Simulation summary

Calculations on the band of the O-H stretch of hydrogen-bonded OH bonded to Si (the higher in wavenumber of 2 such; one mode per cell) at the reacting site after the step O-HfCl3* + HCOOH → O-HfCl2(O2CH)* + HCl (earlier: HfCl4 binds at O-H and loses Cl as HCl) on Q³ α-cristobalite SiO$_{2}$(101) surface (4.9 SiOH nm⁻²) (1.6 nm² supercell) with DFT (PBEsol) (remark: such values missed their lab check in r2SCAN+rVV10; another conformer than in r2SCAN+rVV10; the product may have lower forms) yield a wave number (harmonic) of 3474 cm-1. Calculations on C replacing N adjacent to interstitial H in c-boron nitride (charge 0, Cs symmetry, local vibrational mode: the highest of 2, mainly a stretch of C-H) with HSE06 at r2SCAN's lattice yield a wave number within the harmonic approximation of 3225 cm-1. With DFT (PBEsol), we obtain for the band of the skeletal bend at N bonded to two C and Si (mixed with the skeletal bend at SiH2 bonded to N and O; N-Si stretch of SiH2 bonded to N and O; the 2nd highest in wavenumber of 3 such; one mode per cell) at the reacting site before the step O-SiH2(NEt2)* + H2O → O-SiH2(OH)* + HNEt2 (earlier: SiH2(NEt2)2 binds at O-H and loses NEt2 as HNEt2) on OH-terminated amorphous InGaZnO$_{4}$ (6.9 OH nm⁻²) (1.2 nm² supercell) (remark: such values missed their lab check in r2SCAN+rVV10; one small patch, and a learned potential made the glass) a wave number (harmonic) of 396 cm-1. Calculations on the band of the scissor of NH2 bonded to Si (2 modes per cell) at the reacting site after the step N-H* + SiPh(OMe)3 → N-SiPh(OMe)2* + MeOH on β-Si$_{3}$N$_{4}$(0001) with surface densities of 6.0 nm⁻² for NH$_{2}$ and 6.0 nm⁻² for NH (1.5 nm² supercell) with DFT (PBEsol) (remark: such values missed their lab check in r2SCAN+rVV10; the product may have lower forms) yield an intensity-weighted mean harmonic frequency of 1440 cm-1. Calculations on Cl replacing Te adjacent to interstitial H in zinc telluride [F-43m] (charge 0, C2v symmetry, local vibrational mode: the 2nd highest of 4, a bend or wag of H across its bonds to Zn and Zn) with RPBE at r2SCAN's lattice yield a harmonic wavenumber for a supercell of 64 lattice sites with single-k-point sampling of 684 cm-1. Calculations on the band of the Si-H stretch of SiH bonded to two Ge and Si (one mode per cell) at the reacting site after the step SiH2* → SiH* + H* (bridging neighbouring atoms of two dimers in one row (Ge and Ge)) on otherwise clean Si(001)-2×1 with a top layer of Ge (2.4 nm² supercell) with r2SCAN+rVV10 (remark: the product may have lower forms) yield a wave number (harmonic) of 2067 cm-1, a fundamental frequency in the Morse oscillator model of 1979 cm-1 and a harmonic freq. (deuterated, H → D) of 1487 cm-1. Calculations on Mg replacing Zn adjacent to Si replacing Zn in wurtzite zinc oxide [P6$_{3}$mc] (charge +2, Cs symmetry, local vibrational mode: the 3rd highest of 9 found about its light atoms) with HSE06 at r2SCAN's lattice (remark: its lab check passed, but had no case like this; further local modes may be missing) yield a wave number within the harmonic approximation of 838 cm-1. Calculations on Li replacing Ga adjacent to Sc replacing Ga in hexagonal gallium nitride (charge -2, Cs symmetry, local vibrational mode: the 8th highest of 9, in a phonon gap) with r2SCAN meta-GGA (remark: its lab check passed, but had no case like this) yield a wave number within the harmonic approximation of 424 cm-1 and a harmonic vibrational wavenumber after ⁷Li → ⁶Li substitution of the defect Li atom of 432 cm-1. Calculations on Be replacing In adjacent to a P-on-In antisite in ZB indium phosphide (charge -1, Cs symmetry, local vibrational mode: the 3rd highest of 13 found about its light atoms) with RPBE at r2SCAN's lattice (remark: further local modes may be missing; the cell may be too small) yield a harmonic wavenumber for a supercell of 64 lattice sites with single-k-point sampling of 471 cm-1. Calculations on N replacing O adjacent to Si replacing Y in cubic yttrium oxide (charge +2, C1 symmetry, local vibrational mode: the 3rd highest of 5, mainly a stretch of O-Si) with r2SCAN meta-GGA (remark: its lab check passed, but had no case like this) yield a wave number within the harmonic approximation of 796 cm-1, a harmonic wavenumber for ²⁸Si → ³⁰Si isotopic substitution at the Si atom of the defect of 788 cm-1 and a harmonic wavenumber after ¹⁶O → ¹⁸O isotopic substitution of one oxygen atom 1.68 Å from the defect's silicon of 774 cm-1. With r2SCAN meta-GGA, we obtain for Hf replacing Ge adjacent to P replacing Ge in hexagonal germanium dioxide (charge +1, C1 symmetry, local vibrational mode: the highest of 9, mainly a stretch of O-P) (remark: its lab check passed, but had no case like this) a wave number within the harmonic approximation of 1124 cm-1 and a harmonic wavenumber after ¹⁶O → ¹⁸O isotopic substitution of one oxygen atom 1.52 Å from the defect's phosphorus of 1106 cm-1. With PBEsol at r2SCAN's lattice, we obtain for Mg on Si's site next to a vacancy of C in 4H-SiC [P63mc] (4H polytype, charge -2, Cs symmetry, local vibrational mode: the 3rd highest of 3, mostly of atoms other than the defect's Mg, in a phonon gap) (remark: its lab check passed, but had no case like this) a wave number within the harmonic approximation of 665 cm-1.